First-principles data

Calculations on Rb2NiH4 (space group I4/mmm) with DFT-r2SCAN yield a bulk modulus of 16 GPa.
With DFT-r2SCAN, we obtain for C2 Se1 Sn1 Zr4 (space group #187) a bulk modulus of 144 GPa.
Calculations on FeNbF6 (space group Fm-3m) (spins ferromagnetic) with DFT-PBEsol yield a bulk modulus of 84 GPa.
With DFT-r2SCAN, we obtain for As3 B2 Ga2 Sb1 (space group #156) a bulk modulus of 82 GPa.